Task: estimate the DFT (LDA) result for Au2KP (space group I-42d).
Answer: harmonic mean of the directional hole effective masses 0.263 m₀